Computed values

crystal	symmetry	case	functional	result
Mg4AuSn2	Cmmm	-	r²SCAN	density of electronic states at ε_F 0.36 per eV per atom
Ag6CuF8	C2/m	-	r²SCAN+U	number of electrons in occupied 4d states per Ag atom 9.9; band center ε_4d − E_VBM of occupied Ag states -1.25 eV; number of electrons in occupied 3d states per Cu atom 9.1; band center ε_3d − E_VBM of occupied Cu states -3.77 eV; number of electrons in occupied 2p states per F atom 5.7; band center ε_2p − E_VBM of occupied F states -3.73 eV
Mg2Rh3Ga	#123	-	r²SCAN	first-neighbor distance r(Rh–Ga) 2.58 Å; first-neighbor distance r(Mg–Rh) 2.66 Å
CsCoScF6	#12	-	r²SCAN+U	magnetization M 0.00 Bohr magnetons per atom
Ba2La2Mn4O11	#65	-	r²SCAN+U	incompressibility 146 GPa
Sr3CoTi2O9	P-3m1	-	HSE	calculated direct gap E_g^dir 2.29 eV
V6O7F5	#5	-	HSE	calculated direct gap E_g^dir 0.94 eV
IrTe2S6	#12	-	r²SCAN+rVV10	number of electrons in occupied 5d states per Ir atom 7.5; iridium 5d band centre (filled states only, Fermi level at zero) -3.13 eV; number of electrons in occupied 5s states per Te atom 1.9; tellurium 5s band centre (filled states only, Fermi level at zero) -11.95 eV; number of electrons in occupied 5p states per Te atom 3.1; number of electrons in occupied 3p states per S atom 4.4
C13H16ClNOS	#2	-	r²SCAN+rVV10	modulus of the nitrogen nuclear quadrupole coupling e²Qq/h 1.71 MHz; position of the highest-frequency peak in the nitrogen NQR spectrum 1.29 MHz; EFG V_zz (S) 14.9 ×10²¹ V/m²; η_Q(S) 0.12; modulus of the sulfur nuclear quadrupole coupling e²Qq/h 24.9 MHz; position of the highest-frequency peak in the sulfur NQR spectrum 12.5 MHz
Rb2ReF6	#164	-	r²SCAN shifted to the HSE06 gap	lowest photon energy with direct absorption coefficient α_dir ≥ 1 μm⁻¹ 4.21 eV; calculated onset–gap separation (E_onset − E_gap) 0.07 eV; lowest photon energy with direct absorption coefficient α_dir ≥ 10 μm⁻¹ 8.18 eV; direct-transition absorption coefficient α(589 nm) 0.00 per μm; ideal solar conversion efficiency of a 0.5 micron thick PV cell without phonon-assisted absorption 0.0 %
Ba2AlSi	Amm2	-	r²SCAN	partial DOS of Ba 5d states at E_F per eV and Ba atom 0.41; partial DOS of Al 3p states at E_F per eV and Al atom 0.37; partial DOS of Si 3p states at E_F per eV and Si atom 0.12
Ta5Ga2C3	#166	-	r²SCAN	imaginary part of the interband dielectric function at 3 eV 17; imaginary part of the interband dielectric function at 5 eV 10
Pd3Sb	#59	-	r²SCAN	worst-axis resistivity scaling figure of merit ρ_0 × λ 17.7 ×10⁻¹⁶ Ω m²
MgCu2P4	#70	-	r²SCAN	formation enthalpy -0.25 eV per atom
Ba3Sr8Ca3	#12	-	r²SCAN	slope of ln(magnetic moment) vs. ln(volume) -0.34; K 11.2 GPa
NaBa4Al2B8O18Cl3	#102	-	r²SCAN	Pugh's ratio B/G 1.67; longitudinal speed of sound 5.53 km/s; shear-wave speed c_s 3.19 km/s; mean sound speed 3.55 km/s; θ_D 438 K; amorphous limit of the lattice thermal conductivity 1.1 W/(m·K)
HfZr3Fe8	#160	-	r²SCAN	incompressibility 140 GPa
L21 TiMnRh2	-	-	r²SCAN	C11 285 GPa; C12 155 GPa; C44 101 GPa
CdPtUO6	P-31c	-	r²SCAN	first-neighbor distance r(Pt–O) 2.02 Å; first-neighbor distance r(U–O) 2.09 Å; first-neighbor distance r(Cd–O) 2.30 Å
ScMo	Imma	-	r²SCAN	unscreened Drude plasma frequency ħω_p 4.06 eV; smallest principal Drude plasma energy ħω_p 2.69 eV; energy of the lowest plasmon mode 9.60 eV; solar absorptance of an opaque sample 44 %; light transmittance τ_v of a 10 nm layer 18 %; spectral width of the indefinite-permittivity range 0.00 eV
LaCu2InSn	#129	recoil-free γ-ray resonance absorption by tin-119	r²SCAN	isomer shift (IS) at the Sn site relative to CaSnO3 or SnO2 1.72 mm/s; QS(Sn) -0.33 mm/s; EFG V_zz (Sn) 3.99 ×10²¹ V/m²; η_Q(Sn) 0.00
Ni7Rh	#225	-	r²SCAN	plasma frequency ω_p 6.17 eV; RMS Fermi velocity 3.74 ×10⁵ m/s; figure of merit ρ_0λ 5.87 ×10⁻¹⁶ Ω m²; spin polarization of the current 18 %
Ho2SiO4S	Pbcm	-	r²SCAN	CBM effective mass 0.59 m0
Ba2YScTe5	#36	-	r²SCAN+rVV10	C44 19.2 GPa; C55 19.4 GPa; C66 19.9 GPa
PBr3	#62	-	r²SCAN+rVV10	mean P Bader volume 19.0 Å^3; mean Br Bader volume 35.6 Å^3
Ba3CaNi	Pm-3m	-	r²SCAN	mean net atomic charge of Ba from Bader analysis 0.83 e; mean net atomic charge of Ca from Bader analysis -0.99 e; mean net atomic charge of Ni from Bader analysis -1.49 e
U2Np3TaN6	#12	-	r²SCAN	mean atomic volume 13.9 Å3/atom
CaYMo2O8	#82	-	r²SCAN+U	incompressibility 110 GPa
Y2Pt4GaAl3	#115	-	r²SCAN	CIE 1976 lightness 80; color coordinate a* 0.00; color parameter b* 13; chroma C* 13
Sc2Rh5Sn	#55	-	r²SCAN	calculated band gap including spin-orbit coupling 0.00 eV
YBi3S6	#11	-	r²SCAN+rVV10	hole eff. mass (6° from c) 0.70 m0; effective mass of holes in the b direction 1.1 m0; hole effective mass m_h* at 6° from the (100) normal 2.7 m0
CrMn2AlC	#123	-	r²SCAN	number of electrons in occupied 2p states per C atom 3.5; carbon 2p band centre (filled states only, Fermi level at zero) -4.69 eV